DFT results

A Ga dopant on a Ti site in TiCu₂Al (Fm-3m) (1 in 8) was studied in DFT-r2SCAN, where its lattice parameter along the a axis equals 5.981 Å, its average distance from the impurity site to the 8 nearest atoms equals 2.525 Å and its change in average atomic volume equals 0.039 %. A two-dimensional crystal of ScSiSe₃ (R-3) (1 layer) was studied in HSE12, where its computed minimum direct energy gap equals 2.551 eV and its directionally averaged hole effective mass (harmonic mean) equals 0.296 m₀. Within PBEsol+DMFT, Ti5Ga11 (P4mm) is found to have a largest lasting magnetic moment of any d shell in the paramagnetic regime of 0.185 μB and a largest instantaneous d-electron local moment of 1.644 μB. LaRuIrB₂ (I-4m2) was studied in DFT-r2SCAN, where its lattice parameter along the a axis equals 3.949 Å and its c lattice constant equals 10.14 Å. V2CoNiSi2 (R-3m) was studied in PET-OMat-S (machine-learned potential) (remark: doubtful: it relaxed to a cell whose proportions differ from the given one's by over 8%), where its volume per atom equals 13.7 A^3/atom. Within PET-OMAD-S (machine-learned potential), Ti₂NbMo₅ (I4/mmm) is found to have a volume per atom of 15.5 A^3/atom. A P dopant on a Sn site in ilmenite-type CaSnO₃ (1 in 8) was studied in DFT-HSE06, where its substitution energy equals 2.01 eV. Within DFT-r2SCAN, the (100) surface of Pd3Se (I-4) (12.6 Å film) (remark: doubtful: the cells may differ in a second way, such as a distortion that only some of them made, so their differences needn't come from the stated change) is found to have a surface energy γ of 0.79 J m⁻². Within HISS, the (010) surface of CdHg4ZnS6 (Cm) (6.1 Å film) is found to have a computed band gap of 2.50 eV. BaIrAlO6 (P312) was studied in MACE-MPA-0+D3(BJ) (machine-learned potential), where its volume per atom equals 14.6 A^3/atom. chalcopyrite CuAlSe₂ (I-42d) was studied in DFT-PBEsol, where its directionally averaged hole effective mass (harmonic mean) equals 0.320 m₀, its Voigt–Reuss–Hill shear modulus equals 29.48 GPa, its Young's modulus E in the Hill approximation equals 77.99 GPa, its c11 equals 97.94 GPa, its c12 equals 59.73 GPa and its c13 equals 61.65 GPa. A neutral H interstitial in Y3Pd2 (R-3) (30-atom cell, Y-rich) was studied in r²SCAN+D3(BJ)-ATM, where its formation enthalpy equals -0.95 eV. PtAgO₂(110) (C2/m) (8.8 Å film) was studied in optB86b-vdW, where its computed band gap equals 0.00 eV. Within HSE06+D3(BJ), a two-dimensional crystal of HfTa₂TiSe₈ (Cm) (2 layers) is found to have a vacuum work function of 5.06 eV. K2Na2ThO4 (C2/m) was studied in DFT-PBEsol, where its bulk elastic modulus equals 45 GPa. A (110) slab of TaNbVW (about 11 Å thick, with Mo for the outermost Nb) was studied in DFT-HSE06, where its density of states within about 0.2 eV of the Fermi energy equals 0.855 states/eV per atom. Within PBEsol+D3, a two-dimensional crystal of BiSbTe₂Se is found to have an electron effective mass m* of 0.10 m₀. Within DFT-HSE06, a neutral Si vacancy in CaFe₂SiP (I4mm) (25-atom cell, from the pure elements) (remark: doubtful: it includes the strain energy of another functional's geometry) is found to have a formation enthalpy of -5.27 eV. LiCu₄Zn₄ (I4/mmm) was studied in HSE03, where its computed band gap equals 0.00 eV. Within SCAN+rVV10, Cu₂GeSeTe₂(010) (Imm2) (12.3 Å film) (remark: doubtful) is found to have a density of states within about 0.2 eV of the Fermi energy of 0.272 states/eV per atom. Experiment gives bulk TiCu3O4 (phase not stated) an optical gap of 2.15 eV ((Ahν)^1/2 plot, UV-Vis DRS Tauc plot). TiCu₃O₄(010) (Cm) (7.3 Å film) was studied in DFT-r2SCAN, where its computed band gap equals 0.00 eV. InGaAl₃Sb₅ (R3m) was studied in r²SCAN+SOC (remark: doubtful: the gap is so narrow that the bands may be inverted), where its directionally averaged hole effective mass (harmonic mean) equals 0.108 m₀. Within HSEsol, a Fe dopant on a Cu site (next to 2 Cu) in La₃NiCu₃ (P-1) (1 in 12) is found to have a density of states within about 0.4 eV of the Fermi energy of 0.551 states/eV per atom. Cd₅S₃Te₂(11-20) (R3m) (6.4 Å film) was studied in PET-MAD-S 1.6 (machine-learned potential), where its surface energy γ equals 0.34 J m⁻².